Simulation summary

- Ir(111) with adsorbed CH₃CH₂I: rev-vdW-DF2 vibrational zero-point energy change accompanying adsorption -0.01 eV, net Bader charge of the adsorbate 0.34 e, work function shift on adsorption at 1 adsorbate per 1.03 nm² -1.30 eV, upper end of the adsorbate's harmonic vibrational spectrum 3037 cm-1
- Al(hfac)I2 adsorbed on Al-terminated θ-CuAl2(001), hfac: hexafluoroacetylacetonate: rev-vdW-DF2 (remark: an adsorbate has partly split; some starts fell apart, so it may be short-lived) vibrational zero-point energy change accompanying adsorption -0.05 eV, net Bader charge of the adsorbate -2.31 e, work function shift on adsorption at 1 adsorbate per 1.83 nm² 0.79 eV, upper end of the adsorbate's harmonic vibrational spectrum 3080 cm-1